Simulation summary

| Crystal | Space group | System | Theory | Remark | Result |
|---|---|---|---|---|---|
| one Cr atom on free-standing graphene with a single C vacancy under 6% biaxial tensile strain | - | - | r²SCAN+rVV10 | not checked against measurements; leaving the opening costs more | barrier to pass through the sheet from where it lands 1.08 eV |
| monoclinic ZrO2 | P21/c | C on O's site next to a vacancy of O, charge +1, spin 1/2, on the O site with 4 Zr at a mean 2.21 Å and the O site with 3 Zr at a mean 2.09 Å, about C1 symmetry, nucleus: Zr with 6 O at 2.07 to 2.24 Å and 1 C at 2.38 Å, 2.38 Å from the atom with the most spin | r²SCAN on HSE06 geometries | this charge is never the stable one | quadrupole coupling eQVzz/h of ⁹¹Zr -22.8 MHz; net spin on the atom (in its Voronoi cell) 0.047 electrons |